DFT results

According to DFT-r2SCAN, Ir4Sc3Zn in P4/mmm, #123 has an energy width ΔE of the hyperbolic window of 0.00 eV and an average imaginary part of the interband relative permittivity (800–2500 nm) of 35.

According to DFT-r2SCAN, Ba2GeIrPd in P4/nmm, #129 has a ρ × λ (worst axis) of 119 ×10⁻¹⁶ Ω m².

At the r2SCAN+rVV10 level, Cl6LiNpTl in P-31c, #163 shows a V/N of 29 Å3/atom.

According to r2SCAN+rVV10, Ag2Br3K in Pmmn, #59 has a formation energy of -0.9 eV/atom.

At the DFT-r2SCAN level, Bi2MgO6Rh in P2_1/c, #14 shows a V/N of 12 Å3/atom.

At the DFT-r2SCAN level, Ga3Tb in P6_3/mmc, #194 shows a plasma energy ħω_p of 4.59 eV, a √⟨v_F²⟩ of 7.99 ×10⁵ m/s, a resistivity–mean free path product (ρλ) of 19.7 ×10⁻¹⁶ Ω m², a minimum plasma frequency of 3.54 eV, a Drude plasma energy (maximum over directions) of 6.18 eV and a ρ0λ along the best axis of 11.3 ×10⁻¹⁶ Ω m².

At the DFT-r2SCAN level, NiS4Zr2 in Fd-3m, #227 shows an interband ε2 at 3 eV of 9.6 and an interband ε2 at 5 eV of 6.4.

At the DFT-r2SCAN level, Y4RhSe2S in P2/m shows a 46 component of the elastic stiffness tensor in Voigt notation of 14.6 GPa.

According to DFT-r2SCAN, Co8Hf3Zn in R3m, #160 has a V/N of 13 Å3/atom.

According to DFT-r2SCAN, Ca2Ge3Pt4Sc in P-4m2, #115 has a germanium 4p occupation number per atom of 3.2 and a normalized first moment of the occupied Ge 4p projected density of states about EF of -3.73 eV.

At the r2SCAN+U level, F6I2Rb3W in C2/m, #12 shows a m*h,b of 1.5 m_0 and a hole effective mass along c of 4.8 m_0.

At the DFT-r2SCAN level, AgLiPu2S4 in P2/m, #10 shows a Li–S nearest-neighbor distance of 2.77 Å, a Pu–S nearest-neighbor distance of 2.77 Å and an Ag–S nearest-neighbor distance of 2.81 Å.

At the DFT-r2SCAN level, Ni3Sn in Fm-3m, #225 shows a reflectance at 450 nm of 40 %, a reflectance at 550 nm of 49 %, a reflectance at 633 nm of 54 % and a reflectance at 650 nm of 54 %.

According to r2SCAN+rVV10, Ca2GaTe5Y in Cmc2_1, #36 has an yttrium 4d occupation number per atom of 1.9, a gallium 4s occupation number per atom of 1.1, a gallium 4s band centre (filled states only, valence band top at zero) of -7.06 eV, a gallium 4p occupation number per atom of 2.0, a tellurium 5s occupation number per atom of 1.8 and a tellurium 5s band centre (filled states only, valence band top at zero) of -10.54 eV.

According to DFT-r2SCAN, Mg2ScNbN4 in P2/m has a 11 component of the elastic stiffness tensor in Voigt notation of 377 GPa, a 12 component of the elastic stiffness tensor in Voigt notation of 89.6 GPa, a 13 component of the elastic stiffness tensor in Voigt notation of 81.8 GPa, a 22 component of the elastic stiffness tensor in Voigt notation of 461 GPa, a 23 component of the elastic stiffness tensor in Voigt notation of 78.0 GPa and a 33 component of the elastic stiffness tensor in Voigt notation of 455 GPa.

According to DFT-r2SCAN, ordered Sr0.5Ca0.5 in Pmma, #51 has an interband ε2 at 3 eV of 2.4 and an interband ε2 at 5 eV of 1.8.

At the DFT-r2SCAN level, As3Sb2Sc6Te in C2/m, #12 shows an arsenic 4s occupation number per atom of 1.6, a normalized first moment of the occupied As 4s projected density of states about EF of -11.30 eV, an arsenic 4p occupation number per atom of 4.1, a normalized first moment of the occupied As 4p projected density of states about EF of -3.20 eV, a tellurium 5s occupation number per atom of 1.7 and a normalized first moment of the occupied Te 5s projected density of states about EF of -12.39 eV.

At the r2SCAN+rVV10 level, Sn3Te2S2 in C2/m shows a 11 component of the elastic stiffness tensor in Voigt notation of 80.2 GPa, a 12 component of the elastic stiffness tensor in Voigt notation of 24.5 GPa, a 13 component of the elastic stiffness tensor in Voigt notation of 18.8 GPa, a 22 component of the elastic stiffness tensor in Voigt notation of 68.1 GPa, a 23 component of the elastic stiffness tensor in Voigt notation of 21.4 GPa and a 33 component of the elastic stiffness tensor in Voigt notation of 68.9 GPa.

At the DFT-r2SCAN level, Cu4ZnZr5 in P4/mmm, #123 shows a density of states at the Fermi energy of 0.60 per eV per atom.

At the DFT-r2SCAN level, BaSnZn in P6_3/mmc, #194 shows a bare conduction-electron plasma energy Ep of 1.58 eV, a lowest of the three principal unscreened plasma energies of 0.89 eV, a lowest plasmon energy ħω_pl of 10.05 eV, a plasmonic figure of merit −ε′/ε″ at 633 nm of 0.13, a percentage of solar radiation absorbed by an opaque slab of 55 % and a fraction of daylight transmitted by a 10-nm-thick film of 43 %.

According to DFT-r2SCAN, Ca3MgAg2 in P4/mmm has an average Bader charge of Ca of 1.29 e, an average Bader charge of Mg of -0.94 e and an average Bader charge of Ag of -1.46 e.

According to DFT-r2SCAN, C2RhSeTi4 in P-6m2, #187 has a plasma energy ħω_p of 3.01 eV, a √⟨v_F²⟩ of 3.95 ×10⁵ m/s, a resistivity–mean free path product (ρλ) of 23.0 ×10⁻¹⁶ Ω m², a minimum plasma frequency of 1.73 eV, a Drude plasma energy (maximum over directions) of 3.48 eV and a ρ0λ along the best axis of 18.1 ×10⁻¹⁶ Ω m².

At the DFT-HSE06 level, barium selenite in R3c, #161 shows a calculated band gap of 4.9 eV.

According to DFT-r2SCAN, Eu2Si in Pnma, #62 has a density of states at the Fermi energy of 0.26 per eV per atom.